According to r2SCAN, Ca3PdAl3Si2 (P-62m, no. 189) has a mean Bader charge (Ca) of 1.33 e, a mean Bader charge (Pd) of -2.45 e, a mean Bader charge (Al) of 0.93 e and a mean Bader charge (Si) of -2.16 e.
According to r2SCAN, Ba4ZnO (Cmcm, no. 63) has a mean Bader charge (Ba) of 0.83 e, a mean Bader charge (Zn) of -1.83 e and a mean Bader charge (O) of -1.49 e.
At the r2SCAN+rVV10 level, Cs6WP4 (P63mc, no. 186) shows a mean Bader charge (Cs) of 0.71 e, a mean Bader charge (W) of 1.13 e and a mean Bader charge (P) of -1.34 e.
According to r2SCAN, BaMnN3 (Cmcm, no. 63) has a mean Bader charge (Ba) of 1.50 e, a mean Bader charge (Mn) of 1.37 e and a mean Bader charge (N) of -0.96 e.
At the r2SCAN level, Ta2Ru3Sn2 (R3m, no. 160) shows a mean Bader charge (Ta) of 1.33 e, a mean Bader charge (Ru) of -1.08 e and a mean Bader charge (Sn) of 0.29 e.
At the r2SCAN+rVV10 level, BaIrGa (P4/nmm, no. 129) shows a mean Bader charge (Ba) of 1.14 e, a mean Bader charge (Ir) of -1.01 e and a mean Bader charge (Ga) of -0.13 e.
According to r2SCAN, skutterudite RhSb3 has a mean Bader charge (Rh) of -0.60 e and a mean Bader charge (Sb) of 0.20 e.
According to r2SCAN+rVV10, K3InNp2S6 (C2/m, no. 12) has a mean Bader charge (K) of 0.80 e, a mean Bader charge (In) of 1.41 e, a mean Bader charge (Np) of 1.89 e and a mean Bader charge (S) of -1.27 e.
According to r2SCAN, HfTi3As2P2 (P3m1, no. 156) has a mean Bader charge (Hf) of 1.72 e, a mean Bader charge (Ti) of 1.49 e, a mean Bader charge (As) of -1.35 e and a mean Bader charge (P) of -1.74 e.
At the r2SCAN level, Y4Pd3Ge (Pmm2, no. 25) shows a mean Bader charge (Y) of 1.66 e, a mean Bader charge (Pd) of -1.66 e and a mean Bader charge (Ge) of -1.66 e.
At the r2SCAN level, Ag5In2Sn2 (P-1, no. 2) shows a mean Bader charge (Ag) of -0.15 e, a mean Bader charge (In) of 0.30 e and a mean Bader charge (Sn) of 0.08 e.
According to r2SCAN, YSc5Zn6 (Immm, no. 71) has a mean Bader charge (Y) of 1.47 e, a mean Bader charge (Sc) of 1.45 e and a mean Bader charge (Zn) of -1.45 e.
At the r2SCAN+rVV10 level, SrEuGeSe4 (Ama2, no. 40) shows a mean Bader charge (Sr) of 1.51 e, a mean Bader charge (Eu) of 1.49 e, a mean Bader charge (Ge) of 1.00 e and a mean Bader charge (Se) of -1.00 e.
According to r2SCAN+rVV10, C4H6F4Li2N2O11S4 (P-1, no. 2) has a mean Bader charge (F) of -0.72 e.
At the r2SCAN level, AgAuBi (P4/nmm, no. 129) shows a mean Bader charge (Ag) of 0.09 e, a mean Bader charge (Au) of -0.58 e and a mean Bader charge (Bi) of 0.49 e.
According to r2SCAN+rVV10, BaY4Te6 (Cmcm) has a mean Bader charge (Ba) of 1.40 e, a mean Bader charge (Y) of 1.74 e and a mean Bader charge (Te) of -1.40 e.